Simulation summary

SrSeO3 [P21/m] was studied in DFT (r2SCAN), where its shortest distance between two atoms equals 1.706 Å. ordered CoSn0.5Ge0.5 [P21/c] was studied in DFT (PBEsol), where its shortest distance between two atoms equals 2.304 Å. Ta5Co [C2/m] was studied in DFT (PBEsol), where its shortest distance between two atoms equals 2.723 Å. ordered Mn2Ga0.5Al2.5 [C2/m] was studied in DFT (r2SCAN), where its shortest distance between two atoms equals 2.536 Å. Within DFT (r2SCAN), CsHgBrI2 [P21/m] is found to have a shortest distance between two atoms of 2.606 Å. PdAu4In [C2/m] was studied in DFT (r2SCAN), where its shortest distance between two atoms equals 2.834 Å. MgIrO4 [P21/c] was studied in DFT (r2SCAN), where its shortest distance between two atoms equals 1.886 Å. SrYCuSe3 [P21/m] was studied in hybrid DFT (HSE06), where its shortest distance between two atoms equals 2.495 Å.